Calculated properties

* ZrRe2Pd9 in P4/mmm: LDA net magnetic moment μ 0.14 μB per atom
* NiPd4In in Cmmm: GGA-PBEsol volume per atom 14.6 A^3/atom
* C14H20CuF12N2O2 in P2/c, under 1.5 GPa: HSE03 net magnetic moment μ 0.02 μB per atom
* Hf2Co3NiSi4 in P-4m2: PBEsol+SOC average DOS within approximately ±0.2 eV of the Fermi level 0.653 states/eV per atom, maximum site-projected spin moment 0.344 μB, maximum absolute local orbital moment 0.024 μB
* CsKLiSb in P21/m: GGA-PBEsol (remark: doubtful) low-frequency dielectric constant 12.8
* CaIn2Te4 in I422, -4.5% biaxial strain parallel to (001): HSE average electron effective mass 0.26 m_e
* Al4GaN5 in I4/m, -4.5% strain along the [100] axis, no transverse cell relaxation: GGA-PBEsol average electron effective mass 0.41 m_e
* Fe4NiPd3 in I4/mmm, +1.6% biaxial strain parallel to (001): r²SCAN average DOS within approximately ±0.2 eV of the Fermi level 0.615 states/eV per atom, spin polarisation near the Fermi level -58.12 %, maximum site-projected spin moment 3.129 μB
* O4TiW in I41md, +0.8% biaxial strain parallel to (001): r²SCAN volume per atom 11.0 A^3/atom
* Ag2GaPt2 in Immm: GGA-PBEsol average DOS within approximately ±0.2 eV of the Fermi level 0.240 states/eV per atom
* C2N2Nb3V in P3m1: HSE12+SOC calculated band gap 0.00 eV
* SrAuAs in P-6m2, +0.8% biaxial strain in the (0001) plane: r²SCAN lattice parameter along the a axis 4.516 Å, lattice constant c 12.81 Å, theoretical density 7.914 g/cm3, average nearest-neighbor distance ⟨dNN⟩ 2.854 Å, distance from strontium to the closest atom in its first coordination shell 3.341 Å, first-shell Sr bond distance (max.) 3.408 Å